First-principles data

1. NaMn3O6 (C2/m): HSE06 maximum site-projected spin moment 2.803 μB
2. BeCN2 (I-42d), (110)-oriented surface, 13.6 Å slab: HSE06 surface energy γ 0.23 J/m²
3. Hf2TiC2 (C2/m), (010)-oriented surface, 9.2 Å slab: vdW-DF3-opt1 (remark: doubtful: it includes the strain energy of another functional's geometry) surface energy γ 2.00 J/m²
4. Sc3In3Ga2N8 (P2/m), neutral In vacancy (site 2 of 2), 32-atom cell: N12-SX (remark: doubtful) net μ_spin per cell 1 μB
5. antiperovskite Sr3GeO (Pnma), (001)-oriented surface, 14.1 Å slab: HSE06 electron affinity (EA) 1.54 eV
6. MnFe3 (I4/mmm), (100) surface, 6.9 Å film: PBEsol (remark: doubtful) magnetic moment 1.44 Bohr magnetons per atom
7. Rb2OsF6 (P-3m1), neutral Cu interstitial, 27-atom cell: r²SCAN+rVV10 (remark: doubtful: the run may have ended in a false, metastable or unconverged electronic or spin state) density of states within about 0.4 eV of the Fermi energy 0.332 states/eV per atom, degree of spin polarisation around EF -97.75 %
8. Ta3W3C2N4 (P3m1), vanadium-for-W substitution (site 2 of 3), 16.7% V substitution: r²SCAN+D3(BJ)+SOC density of states within about 0.4 eV of the Fermi energy 0.187 states/eV per atom
9. Ti2Rh (I4/mmm), K substituting for Ti, 1 in 18: HSE06 density of states within about 0.4 eV of the Fermi energy 0.494 states/eV per atom
10. In3Ga4AlSb8 (Pm), neutral Ga-on-In antisite defect (Ga_In) (site 2 of 3), cell size N_atoms = 32: PBEsol (remark: doubtful: the k-points may have missed a band edge, or a crossing of bands) calculated HOMO-LUMO energy gap ΔEHL 0.024 eV
11. WPd2Au2 (Cm): LDA volume per atom 15.2 Å³ per atom
12. IrPd3Ni4Si8 (Cm), neutral Pd interstitial (Pd_i), cell size N_atoms = 32: r²SCAN greatest distance moved by any host atom 2.374 Å
13. Au4Si (C2221): rMS-RPBEl (remark: doubtful: it includes the strain energy of another functional's geometry) formation energy per atom -0.06 eV per atom
14. Ba2Pb (Pnma), (001)-oriented surface, 15.9 Å slab: SG4 (remark: doubtful: it includes the strain energy of another functional's geometry) surface energy γ 0.70 J/m²
15. NbMo2S2Se4 (Cm), 2D sheet, 2L: LDA WF 5.84 eV
16. AuGaGeSe4 (C2): HSE06 calculated band gap 1.65 eV
17. Nb2Ru6B (Fm-3m): HISS density of states within about 0.4 eV of the Fermi energy 0.284 states/eV per atom
18. Nb2Te (P4/nmm), I substituting for Te, 1 in 8: PET-OMat-S (machine-learned potential) (remark: doubtful: it includes the strain energy of another functional's geometry) substitution energy E_sub 0.73 eV
19. ZrMoSi (Pnma), (010)-oriented surface, 3.5 Å slab: mBEEF (remark: doubtful: it includes the strain energy of another functional's geometry) surface energy γ 2.29 J/m²
20. NbAs2 (C2/m), W substituting for Nb, 1 in 16: r²SCAN (remark: doubtful) substitution energy E_sub 1.53 eV
21. Y2RuAgC (P4/mmm), La-for-Y substitution (La_Y), 1 of 12 replaced: HSE06 density of states within about 0.4 eV of the Fermi energy 0.372 states/eV per atom
22. YGe2TaO8 (I-4m2): PBEsol cell length a 6.762 Å, c-axis lattice parameter 6.213 Å
23. Mg9In4 (I4/m), neutral Mg-on-In antisite defect (Mg_In), cell size N_atoms = 39: PBEsol density of states within about 0.4 eV of the Fermi energy 0.394 states/eV per atom
24. La4Au2Ag3 (P-3m1), (11-20)-oriented surface, 10.2 Å slab: PBEsol WF 3.07 eV
25. Pb3SnSSe3 (Cm), (010)-oriented surface, 10.6 Å slab: HSE06 surface energy γ 0.31 J/m²
26. ZnSiO3 (R3m), (11-20)-oriented surface, 11.0 Å slab: r²SCAN calculated band gap 3.33 eV
27. Sn3Ge3Se2Te4 (P1), neutral H at an interstitial site (H_i), vs. pure elements, 24 atoms/cell: rVV10 defect formation energy 1.16 eV
28. Ti2VCN2 (I4/mmm): PBEsol density of states within about 0.2 eV of the Fermi energy 0.399 states/eV per atom, shear modulus (VRH average) 206.9 GPa, isotropic Young's modulus in the Voigt–Reuss–Hill (VRH) scheme 505.8 GPa, elastic constant C11 598.5 GPa, elastic constant C12 226.7 GPa, elastic constant C13 124.5 GPa
29. Ti3Co (Cmcm): HSE06 density of states within about 0.4 eV of the Fermi energy 0.823 states/eV per atom
30. In6Ga2As5Sb3 (Pm), Te-for-As substitution (Te_As) (site 3 of 5), 1 of 10 replaced: MACE-MPA-0 (machine-learned potential) substitution energy E_sub -0.03 eV
31. Nb5GaSb2 (C2/c), neutral Nb-on-Sb antisite defect (Nb_Sb), cell size N_atoms = 32: r²SCAN mean outward relaxation of the nearest neighbours around the defect -0.023 Å, greatest distance moved by any host atom 0.128 Å
32. Nb3S4 (P63/m), Br substituting for S (6-fold site), 1 in 16: PBEsol substitution energy E_sub 1.95 eV